Calculated properties

Compound & Case & Theory & Remark & Result \\
\hline
(101)-oriented α-cristobalite SiO2 with 4.9 single surface silanol groups per square nanometer & etch step (*NH)2(*O)SiF + HF(g) + NH3(g) → (*NH)2SiF2 + *OH + NH3(g) (HF breaking the Si-O back bond, with NH3 as the proton's relay; NH in place of two of the site's O neighbours), A_cell = 1.63 nm² & rev-vdW-DF2//r2SCAN+rVV10 & r2SCAN+rVV10 missed its lab check on barriers; a higher saddle may lie on the way; the products lie above the transition state; the saddle covers only a later part of the step & energy of the transition state with respect to the infinitely separated reactants -0.43 eV \\
GeS2 in non-crystalline form & reaction Ge-S + H2S → Ge-SH + H-S of one molecule with one Ge-S bond, for cleavage of one 2.14 Å bond selected for a low transition-state energy, where the attacked Ge has 3 S neighbors and the departing S has 2 Ge neighbors, with an Ge–S–Ge angle of 100° & r2SCAN+rVV10 & barely checked against measurements; a learned potential made the glass; probably about 0.2 eV too low, to judge by coupled cluster on molecules; the attacked bond doesn't fully break & transition state energy E_TS (referenced to the free gas and pristine glass) -0.24 eV; transition-state energy above the molecule's lowest state beside the bond 0.88 eV \\